Calculated properties

Compound; Space group; System; Functional; Result
Ta2VC2; #166; (11-20) face, 4.6-Å-thick slab; HISS+SOC; calculated band-gap energy 0.00 eV
Cr3CoTe8; #12; -; r2SCAN+rVV10; "density of states N(E) averaged over approximately E_F ± 0.4 eV 0.516 states/eV per atom; spin polarization near E_F 9.63 %; maximum spin magnetic moment on a single atom 3.050 μB"
AgHg2BSe4; #82; -; DFT (r2SCAN); "a-axis length 5.808 Å; lattice constant c 11.45 Å; crystallographic density D_x 7.186 g cm⁻³; average distance from each atom to its closest neighbor 2.303 Å; minimum interatomic distance 2.079 Å"
Sc5GeTe5; #12; -; DFT (r2SCAN); density of states N(E) averaged over approximately E_F ± 0.4 eV 0.304 states/eV per atom
Ag2Cu3AuI8; #5; -; SevenNet-l3i5 (machine-learned potential); E_f -0.28 eV/atom
AgAlSSe; #24; Ga on the Al site (Ga(Al)), 1 in every 8 substituted; hybrid DFT (HSE06); "calculated largest gap near E_F 2.591 eV; calculated occupied-unoccupied gap 2.591 eV"
Ba4Au3; #166; -; DFT (PBEsol); mean atomic volume 34.3 Å³ per atom
TiMo2TaS8; #187; Fe on the Mo site (Fe(Mo)), 1 in every 6 substituted; rVV10; energy of substitution 2.69 eV
ordered Sr0.75Ca0.25O; #65; P on the O site (P(O)) (next to 2 Ca and 4 Sr), 1 in every 16 substituted; DFT (r2SCAN); "net spin magnetic moment per cell 1 μB; maximum spin magnetic moment on a single atom 0.577 μB"
In2Ga2Te3S3; #8; -; r2SCAN+D3(BJ); "average S nearest-neighbor distance 2.358 Å; average Te nearest-neighbor distance 2.591 Å"
rhombohedral KO3I; -; (11-20) face, 12.3-Å-thick slab; DFT (PBEsol); electron affinity (EA) 3.22 eV
Mg8Au3Bi2; #65; (010) face, 14.6-Å-thick slab; DFT (PBEsol); work function 4.36 eV
Pt2CuAl3; P-4m2; Sn substituting for Al (next to 4 Pt), 1 in 12; hybrid DFT (HSE06); density of states N(E) averaged over approximately E_F ± 0.4 eV 0.327 states/eV per atom
ordered GaTe0.5S0.5; #8; Zn on the Ga site (Zn(Ga)) (site 1 of 6), 1 in every 18 substituted; r2SCAN+D3(BJ); "a-axis length 16.34 Å; unit cell dimension b 3.872 Å; lattice constant c 10.46 Å; ΔV_atom/V_atom -1.038 %"
ordered Hf0.5Ti0.5N; #194; neutral Hf vacancy (V(Hf)), 32-atom supercell, referenced to the pure elements; DFT (PBEsol); defect formation energy 4.19 eV
GdBiO4; #14; (001) face, 11.6-Å-thick slab; DFT (r2SCAN); maximum spin magnetic moment on a single atom 6.913 μB